First-principles data

According to r²SCAN+rVV10, Ti(OMe)4 adsorbed on amorphous SiO2 with 4.1 OH per nm² (coverage 0.69 per nm², intact) (remark: one small patch, and a learned potential made the glass; the surface is metastable, as it has a lower form) has a shortest bond from adsorbate Ti to surface O of 2.02 Å, a shortest bond from adsorbate O to surface Si of 1.71 Å, a largest change in Ti-O bond length on adsorption of 0.315 Å and a largest change in C-O bond length on adsorption of 0.038 Å.
According to RPBE//rev-vdW-DF2, the elementary step CCN* → CN* + C* on the Ni termination of δ-Ni$_{2}$Si(100) in the b < a < c cell setting has an activation barrier from the adsorbed reactant of 1.14 eV.
At the B2GP-PLYP-D3(BJ)//ωB97X-D3(BJ) level, gaseous MoO2Cl(NH2) (name: amidochlorodioxomolybdenum) (remark: not checked against measurements; a structure keeps a stray imaginary mode) shows an adiabatic electron affinity of 1.61 eV and an anion vertical detachment energy of 2.38 eV.
According to B2GP-PLYP-D3(BJ)//ωB97X-D3(BJ), the RuF2Cl⁻ + Cl dissociation channel of electron attachment to an isolated RuF2Cl2 molecule (remark: not checked against measurements; a ground state's spin is unsure) has a thermochemical threshold energy at 0 K of -0.96 eV.
At the PBEsol on r²SCAN+rVV10 geometries level, a free-standing (001) film of 6 cation layers cut from β (C2/m) Ga2O3 (indexed on a 12.2 × 3.0 × 5.8 Å cell, 2×1 cell, with 5 H2O taken up on each face per 37 Å² cell) (remark: the same calculation in r2SCAN+rVV10 missed its lab check) shows a surface energy (mean of both faces, relative to the crystal and free H2O at 0 K) of -1.2 J/m2 and an energy change from the bare film (per H2O taken up, negative if favorable) of -1.227 eV.
At the r²SCAN+rVV10 level, the band of the bend of OH bonded to two Al (one mode per cell) at the reacting site after the step O-HfCl3* + H2O → O-HfCl2(OH)* + HCl (earlier: HfCl4 binds at O-H and loses Cl as HCl) on OH-terminated α-Al$_{2}$O$_{3}$(0001) with 15.3 bridging OH nm⁻² (1.4 nm² cell) (remark: not checked against measurements; the product may have lower forms) shows an infrared intensity (per cell, field normal to the surface) of 15 km/mol.
At the HSE06 on r²SCAN geometries level, the metal atom (of those within 4 Å) whose 1s level changes most at interstitial H (charge +1) in non-crystalline In–Ga–Zn oxide with [In]:[Ga]:[Zn] = 2:1:2 (remark: such values missed their lab check, which had only other elements; a learned potential made the glass; some sites include a lasting rearrangement of the glass) shows a size of the quadrupole coupling C_Q of ¹¹⁵In (mean over 6 sites where that is In) of 227 MHz, a size of the quadrupole coupling C_Q of ¹¹⁵In (lowest of 6 sites where that is In) of 142 MHz, a size of the quadrupole coupling C_Q of ¹¹⁵In (highest of 6 sites where that is In) of 357 MHz, a scatter (1σ) of the size of the quadrupole coupling C_Q of ¹¹⁵In (over 6 sites where that is In) of 88 MHz, a size of the quadrupole coupling C_Q of ¹¹⁵In (mean over the 3 sites where it's bonded to 5 O) of 281 MHz and a size of the quadrupole coupling C_Q of ¹¹⁵In (mean over the 3 sites where it's bonded to 6 O) of 172 MHz.
At the HSE level, near-interfacial V_O in model 2 of an amorphous SiO$_{2}$/InGaZnO$_{4}$ bilayer, both layers amorphous (5.2 Å into the amorphous InGaZnO4 from interface 1, at a site bonded to 1 Ga + 1 In + 2 Zn) (remark: one site in one model; the glass itself may hold the carrier; a nearby site is lower; a lower state of another sort isn't counted; not converged with the cell's size; a lower structure may be missing; this method missed its lab check; includes rebonding) shows a mass-weighted displacement ΔQ between the charge states (+2/0) of 19.5 amu^½ Å.
At the r²SCAN level, an O atom (bonded to 4 In at 2.17 to 2.28 Å) in amorphous oxide of In and Zn in the atomic ratio 5:1 (defect-free, quenched sample 1) (remark: such values missed their lab check; a learned potential made the glass) shows a quadrupole coupling C_Q of ¹⁷O of 2.93 MHz and a field-gradient asymmetry η of 0.57.
According to r²SCAN+rVV10, the reaction ZnCl2(DME)* + 2 H* (on O) → Zn vacancy holding 2 H + ZnCl2(DME)(g) (DME = 1,2-dimethoxyethane) at a top Zn atom (originally bonded to 3 O) on bare wurtzite ZnO(10-10) (1.34 nm² cell) (remark: not checked against measurements; a state may be metastable) has a desorption energy of the etch product of 3.25 eV.
At the r²SCAN level, the B$_{\mathrm{i}}$ defect in diamond cubic Si (space group No. 227) shows a distance from the B atom to its nearest neighbour, Si (charge -1) of 1.95 Å.
At the r²SCAN level, amorphous oxide of indium, gallium and zinc, metal atomic ratio 3:1:1 (remark: a learned potential made the glass) shows a share of Ga atoms with coordination number 4 of 62 %, a share of Ga atoms with coordination number 5 of 36 % and a share of Ga atoms with coordination number 6 of 3 %.
According to ωB97M-V//ωB97X-D3(BJ), the gas-phase dissociation WF5(SMe)⁺ → WF4(SMe) + F⁺ (remark: not checked against measurements) has a dissociation energy at 0 K of 12.10 eV.
According to harmonic transition-state theory on rev-vdW-DF2, loss of one H atom from adsorbed CHC to the surface, forming C2* and H*, on Si-terminated TiSi$_{2}$ (C54) (111) (remark: this method missed its lab check on barriers; the surface itself rearranges) has a log10 of the forward rate constant in s⁻¹ (200 °C) of 1.2, a log10 of the forward rate constant in s⁻¹ (300 °C) of 3.3, a log10 of the forward rate constant in s⁻¹ (400 °C) of 4.8 and a log10 of the backward rate constant in s⁻¹ (300 °C, per site at unit coverages) of 5.7.
At the scalar-relativistic LDA level, the yttrium–osmium neutral-atom pair in isolation (lowest electronic state found, head-on collision, by centre-of-mass energy) (remark: not checked against measurements) shows a distance of closest approach (at 300 eV) of 0.939 Å, a distance of closest approach (at 1000 eV) of 0.705 Å and a distance of closest approach (at 3000 eV) of 0.519 Å.
At the harmonic transition-state theory on r²SCAN+rVV10//rev-vdW-DF2 level, the reaction HCOOH* → COOH* + H* on Mo(110) precovered with 10.7 O per nm² (1.12 nm² cell) (remark: the same calculation in rev-vdW-DF2 missed its lab check on clean surfaces' barriers; the layer has a lower arrangement that the search missed; the barrier may be far too high, as the path may not begin at the reactant's lowest pose; counts from the reactant's rearranged layer; the top may be too high, as its layer is in a higher form than the reactant's; any barrier to entering the layer is left out) shows a log10 of the reaction probability per collision from the gas (300 °C, if the layer doesn't block it) of 0.0.
At the ωB97X-D3(BJ) level, gaseous AlMe2(CH2Ph)⁺ (doublet, cation of: (benzyl)dimethylaluminium) shows a Hirshfeld charge on the Al atom of 0.65 e, a Hirshfeld charge on each methyl ligand of -0.10 e, a Hirshfeld charge on the benzyl ligand of 0.55 e, a Hirshfeld spin population on the Al atom of 0.09, a Hirshfeld spin population on each methyl ligand of 0.02 and a Hirshfeld spin population on the benzyl ligand of 0.87.
According to r²SCAN + transition-state theory with a kT/h prefactor, a regular Hf-O bond near the interface of amorphous HfO2 on amorphous In2O3 (2.0 Å into the amorphous HfO2 from interface 1, total charge 0, reaction: Hf-O + H2 → Hf-H + H-O) (remark: one path at one site in one model; an end point may not be fully relaxed; not checked against measurements) has a log10 of the zero-point-corrected forward rate per second (at 125 °C) of -4.9 and a log10 of the zero-point-corrected forward rate per second (at 400 °C) of 2.6.
At the GGA-PBEsol level, W (space group Im-3m) (in compression along [111], other stresses relaxed) (remark: past the first instability in r2SCAN) shows a true compressive stress (at 30% compressive strain) of 556.8 GPa.
At the CCSD(T)//ωB97X-D3(BJ) level, gaseous Zn(MeCp) (name: (methylcyclopentadienyl)zinc) (remark: not checked against measurements) shows a vertical ionization energy of 7.75 eV, an adiabatic ionization energy of 7.37 eV, a vertical electron affinity of 1.25 eV, an adiabatic electron affinity (the anion is rearranged) of 1.70 eV and an anion vertical detachment energy (the anion is rearranged) of 2.78 eV.
According to r²SCAN + Landauer transport, the (110)//(001) interphase boundary between BCC W and B20-structured CoSi (listed from the bottom up, matched at 8:3 surface cells, strained by up to 1.9%, each crystal's close-packed rows turned from the last one's by 10°) (remark: this method missed its lab check on sharp joins of pure metals; an idealized interface; sensitive to the cell, as the crystal has few channels) has a specific resistance of one spin channel alone (spin up) of 52.0 fΩ m² and a specific resistance of one spin channel alone (spin down) of 56.4 fΩ m².
According to r²SCAN+rVV10, wurtzite Al0.75Sc0.25N with Zr on 6.25% of the cation sites and compensating vacancies on 2.08% of the cation sites ((0001) film at +2% biaxial strain, one quasi-random Al32Sc12Zr3N48 cell) has a density of 3.494 g/cm³, an effective polar phonon frequency (perpendicular to c) of 585 cm-1 and an effective polar phonon frequency (along c) of 422 cm-1.
At the DFT-LDA level, Ca/Hf co-substituted wurtzite AlN with cation-site fractions of 16.7% Ca and 16.7% Hf ((0001) film at -3% biaxial strain, one quasi-random Al32Ca8Hf8N48 cell) (remark: not checked against measurements) shows a longitudinal sound speed along c at open circuit of 7.74 km/s.
At the r²SCAN+rVV10 level, (benzene)(1,3-cyclohexadiene)ruthenium adsorbed on a full inhibitor layer of aniline (bound by aniline → C6H6N* + ½ H2; 4.5 per nm²), less one molecule per cell, on bare (100) face of TiN (1.78 nm² cell) (remark: its electronic state is in doubt) shows a shortest distance from the molecule's H to an inhibitor's C of 2.60 Å, a height of the precursor's Ru above the undisturbed layer's top heavy atom of 2.1 Å and a net Bader charge of the adsorbed molecule of -0.02 e.